First-principles data

According to HSE06, the (1 0 0) surface of orthorhombic ordered W0.5Mo0.5C in Imm2, #44 (d_slab = 7.2 Å) has a calculated energy band gap of 0.00 eV. When bulk W0.5Mo0.5C (hexagonal, P-6m2) is measured, the band gap is 0 eV (a metal, no gap).